Crystal  Symmetry  Case  Method  Remark  Volume per atom [A^3/atom]
Mn6GaSn  No. 187  under uniaxial strain of -0.8% in the [0001] direction  MACE-MPA-0 (machine-learned potential)  -  13.2
HfTe2  P-3m1  -  PBE+D3(BJ)  doubtful  28.5
HfSSe  No. 156  -  r2SCAN+rVV10  -  23.7
tetratantalum hafnium pentacarbide  No. 71  under uniaxial strain of +0.5% in the [001] direction  MACE-MPA-0 (machine-learned potential)  -  11.4